DFT results

tetragonal PtPd$_2$Li [P4/mmm, no. 123]
functional: PBEsol+DMFT
largest lasting moment of a d shell in the paramagnet: 0.058 μB
largest instantaneous moment of a d shell: 0.716 μB
mass enhancement of the quasiparticles: 1.070

trigonal TiSiC$_2$ [P3m1, no. 156], P = 3 GPa
functional: PBEsol+DMFT
largest lasting moment of a d shell in the paramagnet: 0.000 μB
largest instantaneous moment of a d shell: 1.461 μB

orthorhombic Zr$_3$NbC$_4$ [Cmmm, no. 65]
functional: PBEsol+DMFT
largest lasting moment of a d shell in the paramagnet: 0.000 μB
largest instantaneous moment of a d shell: 1.639 μB
mass enhancement of the quasiparticles: 1.016

GeTi3C3Sn [Amm2]
functional: PBEsol+DMFT
largest lasting moment of a d shell in the paramagnet: 0.112 μB
largest instantaneous moment of a d shell: 1.536 μB
mass enhancement of the quasiparticles: 1.102

triclinic Fe$_4$GaZn [P-1, no. 2]
functional: PBEsol+DMFT
largest lasting moment of a d shell in the paramagnet: 1.907 μB
largest instantaneous moment of a d shell: 2.376 μB

rhombohedral Ta$_2$MoN$_3$ [R32, no. 155], -1% uniaxial strain parallel to [0001]
functional: PBEsol+DMFT
largest lasting moment of a d shell in the paramagnet: 0.107 μB
largest instantaneous moment of a d shell: 1.652 μB
mass enhancement of the quasiparticles: 1.058

tetragonal LuCr$_2$Si$_2$ [I4/mmm, no. 139]
functional: PBEsol+DMFT
largest lasting moment of a d shell in the paramagnet: 1.088 μB
largest instantaneous moment of a d shell: 2.251 μB
mass enhancement of the quasiparticles: 2.148

GeNb2GaSb2 [P-4m2]
functional: PBEsol+DMFT
largest lasting moment of a d shell in the paramagnet: 0.074 μB
largest instantaneous moment of a d shell: 1.737 μB
mass enhancement of the quasiparticles: 1.094

LaNiO4 [P-1], +2% uniaxial strain along [001], other dimensions held
functional: PBEsol+DMFT
largest lasting moment of a d shell in the paramagnet: 1.060 μB
largest instantaneous moment of a d shell: 1.364 μB

monoclinic La$_2$Co$_2$RhNi [C2/m, no. 12]
functional: PBEsol+DMFT
largest lasting moment of a d shell in the paramagnet: 0.463 μB
largest instantaneous moment of a d shell: 1.524 μB
mass enhancement of the quasiparticles: 1.668

FeCr2S4 [C2/m], -1.6% biaxial strain in the (001) plane
functional: PBEsol+DMFT
largest lasting moment of a d shell in the paramagnet: 0.595 μB
largest instantaneous moment of a d shell: 2.050 μB
mass enhancement of the quasiparticles: 1.639

orthorhombic Cu$_2$MnZrSe$_4$ [Amm2, no. 38], fixed Cu$_2$MnZrS$_4$ cell
functional: PBEsol+DMFT
largest lasting moment of a d shell in the paramagnet: 4.572 μB
largest instantaneous moment of a d shell: 4.622 μB

B2 MnPd [Pm-3m], +2.4% biaxial strain in the (001) plane, other dimensions held
functional: PBEsol+DMFT
remark: not the ground state
largest lasting moment of a d shell in the paramagnet: 4.027 μB
largest instantaneous moment of a d shell: 4.097 μB

orthorhombic MgScCo$_2$Ni$_2$ [Imm2, no. 44]
functional: PBEsol+DMFT
largest lasting moment of a d shell in the paramagnet: 0.573 μB
largest instantaneous moment of a d shell: 1.500 μB
mass enhancement of the quasiparticles: 1.827

tetragonal SrCa$_2$LaNi [P4/mmm, no. 123]
functional: PBEsol+DMFT
largest lasting moment of a d shell in the paramagnet: 0.025 μB
largest instantaneous moment of a d shell: 0.922 μB
mass enhancement of the quasiparticles: 1.023

Ruddlesden-Popper Sr$_2$MnO$_4$, biaxial ε$_∥$ = +2.4%, (100) plane
functional: PBEsol+DMFT
remark: not the ground state
largest lasting moment of a d shell in the paramagnet: 2.961 μB
largest instantaneous moment of a d shell: 3.166 μB

orthorhombic RhSbO$_4$ [Cmmm, no. 65]
functional: PBEsol+DMFT
largest lasting moment of a d shell in the paramagnet: 0.000 μB
largest instantaneous moment of a d shell: 1.006 μB

V2Se [P4/nmm]
functional: PBEsol+DMFT
largest lasting moment of a d shell in the paramagnet: 0.269 μB
largest instantaneous moment of a d shell: 1.903 μB
mass enhancement of the quasiparticles: 1.308

orthorhombic Y$_2$NiP [Amm2, no. 38]
functional: PBEsol+DMFT
largest lasting moment of a d shell in the paramagnet: 0.052 μB
largest instantaneous moment of a d shell: 1.021 μB
mass enhancement of the quasiparticles: 1.075

rhombohedral RbCrF$_6$ [R-3, no. 148], biaxial ε$_∥$ = -3.6%, (0001) plane
functional: PBEsol+DMFT
largest lasting moment of a d shell in the paramagnet: 0.993 μB
largest instantaneous moment of a d shell: 1.660 μB

Mo, +1.5% uniaxial strain parallel to [001]
functional: PBEsol+DMFT
largest lasting moment of a d shell in the paramagnet: 0.093 μB
largest instantaneous moment of a d shell: 1.750 μB
mass enhancement of the quasiparticles: 1.106

trigonal PdNiAgIn$_2$ [P3m1, no. 156], P = 8 GPa
functional: PBEsol+DMFT
largest lasting moment of a d shell in the paramagnet: 0.056 μB
largest instantaneous moment of a d shell: 0.926 μB
mass enhancement of the quasiparticles: 1.109

rhombohedral Hf$_2$TiN$_2$ [R-3m, no. 166]
functional: PBEsol+DMFT
largest lasting moment of a d shell in the paramagnet: 0.023 μB
largest instantaneous moment of a d shell: 1.406 μB
mass enhancement of the quasiparticles: 1.051

rhombohedral NiAu$_2$In$_4$ [R-3m, no. 166]
functional: PBEsol+DMFT
largest lasting moment of a d shell in the paramagnet: 0.054 μB
largest instantaneous moment of a d shell: 0.964 μB
mass enhancement of the quasiparticles: 1.091